First-principles data

Q: What does DFT-r2SCAN give for Li2Ag5In (I4/mmm)?
A: The E_form is -0.2 eV atom⁻¹.

Task: estimate the r2SCAN+rVV10 result for Hg3Nb2O2F8 (P1).
Answer: E_form -2.5 eV atom⁻¹

Task: estimate the r2SCAN+rVV10 result for PbAlI5 (No. 85).
Answer: E_form -0.7 eV atom⁻¹

Q: What does DFT-r2SCAN give for NaNbTeS (No. 186)?
A: The E_form is -1.0 eV atom⁻¹.